Calculated properties

3C-SiC (space group F-43m), B on C's site, net spin 1 μB at charge 0 and 0 μB at charge -1; hybrid DFT (HSE06) (remark: such values missed their lab check); emission linewidth at 0 K for electron capture by the 0 charge state 0.45 eV
α-Al2O3 (space group R-3c, rhombohedral), Mn at the Al position (Mn(Al)), overall spin moment 4 μB when the defect charge is 0, 5 μB when it is -1; HISS (remark: such values missed their lab check); emission linewidth at 0 K for electron capture by the 0 charge state 0.83 eV
monoclinic HfO2 (space group P21/c), Ti on Hf's site next to interstitial H, net spin 0 μB at charge +1 and 1 μB at charge 0, in a metastable form at charge +1; HISS (remark: such values missed their lab check); emission linewidth at 0 K for electron capture by the +1 charge state 0.62 eV
Si, complex of substitutional In and substitutional In (In(Si)–In(Si)), overall spin moment 0 μB when the defect charge is 0, 1 μB when it is -1; DD-r2SCAN (remark: such values missed their lab check); emission linewidth at 0 K for electron capture by the 0 charge state 0.14 eV; emission FWHM at 0 K for hole capture in charge state -1 0.12 eV
wurtzite AlN (space group P63mc), P on Al's site, net spin 1 μB at charge +1 and 0 μB at charge 0, in a metastable form at charge +1; HISS (remark: one charge is never the lowest (negative U); such values missed their lab check); emission linewidth at 0 K for electron capture by the +1 charge state 0.70 eV; emission FWHM at 0 K for hole capture in charge state 0 0.60 eV
GaN, complex of B at the Ga position and a N vacancy (B(Ga)–V(N)), overall spin moment 0 μB when the defect charge is +3, 1 μB when it is +2; DD-r2SCAN (remark: one charge is never the lowest (negative U); such values missed their lab check); emission linewidth at 0 K for electron capture by the +3 charge state 0.41 eV